Compound; Space group; System; Method; Remark; Result; observed
CsCo2NbSe6 (cesium cobalt niobium selenide); C2, no. 5; temperature: 300; PBEsol; -; "largest eigenvalue of the κl tensor at room temperature (Peierls–Boltzmann equation, DFT-PBEsol) 1.69 W/m-K; directionally averaged isotopically pure lattice thermal conductivity κ_lat at room temperature from the Boltzmann transport equation with the PBEsol functional 1.16 W/m-K; PBEsol-BTE ratio of four-phonon to total scattering for heat-transporting modes at room temperature 12 %; MFP above which phonons contribute half of κL at room temperature from the Boltzmann transport equation with PBEsol 12.3 nm"; -
Ca2YbTl2H2; I4/mmm; -; PBEsol; -; bulk resistivity at room temperature 20.1 uOhm cm; -
Hg2SnF3; R-3m; -; r2SCAN+rVV10; -; "spectral width of the transparent region above the lowest plasmon frequency 0.25 eV; width of the hyperbolic energy window 2.56 eV; metric chroma (C*) 15; color coordinate L* 81; a* value -5; b* 15"; -
LiAlGeO4; P6422; -; r2SCAN+rVV10; -; magnetic moment per atom 0.00 μB per atom; -
TlPaO4; I41/a; -; r2SCAN; without LO-TO splitting; highest optical phonon frequency at Γ 627 cm⁻¹; -
Rb3YF6 (rubidium yttrium fluoride); R3, no. 146; -; r2SCAN; -; "volumetric mass density 3.58 g/cm3; energy above the convex hull of competing phases 20 meV atom⁻¹; atomization energy per atom 4.71 eV per atom"; -
ZrRuSi; P-62m; -; r2SCAN; -; "volumetric mass density 7.69 g/cm3; energy above the convex hull of competing phases 10 meV atom⁻¹; atomization energy per atom 6.54 eV per atom; Fermi-level density of states 0.43 per eV per atom"; -
RaZrS3 (radium zirconium sulfide); Pm-3m, no. 221; -; r2SCAN+rVV10; -; average volume per atom 25.6 A^3/atom; -
S3O8; P1, no. 1; -; r2SCAN+rVV10; -; average volume per atom 13.7 A^3/atom; -
Lu3GaO6; R-3; -; a learned potential, harmonic, on a structure that the potential relaxed and DFT didn't; -; "MLIP-predicted lowest ω_opt(Γ) (< 0 if imaginary) 89 cm⁻¹; ML-potential frequency of the top Gamma-point phonon excluding the LO shift 663 cm⁻¹; lowest cell-doubling zone-boundary phonon frequency (MLIP, imaginary modes shown as negative) 64 cm⁻¹; largest imaginary phonon frequency from a machine-learning potential (given as negative, 0 if none) 0 cm⁻¹; MLIP maximum phonon frequency 676 cm⁻¹; mean phonon frequency ⟨ω⟩ (MLIP) 335 cm⁻¹"; -
AlPO4; C2221, no. 20; -; r2SCAN+D4; -; ΔHf -2.87 eV per atom; AlPO4 (phase not stated): formation enthalpy -1733.8 kJ/mol (single crystal, 298 K)
CaGa; Cmcm; -; r2SCAN with the coupling to phonons; -; r2SCAN Sommerfeld coefficient 3.32 mJ/(mol K²); -